Calculations on the prismatic stacking fault on (11-20) in InN (P63mc) (with a shift of 1/2[1-101], repeated every 30 Å) with TASK on r2SCAN geometries (remark: not checked against measurements; a shift away from the gap comes only from the repetition) yield a theoretical band gap narrowing of 0.026 eV, a valence band edge relative to the perfect crystal's of 0.046 eV and a conduction band edge relative to the perfect crystal's of 0.019 eV. With PBEsol on r2SCAN geometries, we obtain for Pd_Ru at the (110) APB in cubic RuAl (Pm-3m) (1/2[1-11] shift, after a sideways translation away from the ideal geometry) (remark: not checked against measurements) a segregation energy (on the site nearest the fault plane, negative if bound) of 0.576 eV and a segregation energy (on the lowest site near the fault, negative if bound) of -0.017 eV.